According to DFT-r2SCAN, the 98 O atoms in a-In–Ga–Zn–O with cation ratio In:Ga:Zn = 3:1:1 (quenched sample no. 5, free of defects) (remark: not checked against measurements; a learned potential made the glass) has a standard deviation of per-atom O 1s binding-energy shifts in the initial-state approximation of 0.31 eV, a min. O 1s ΔE_B (initial state, vs. mean) of -0.70 eV and a maximum initial-state O 1s binding-energy shift relative to the mean over these atoms of 0.72 eV.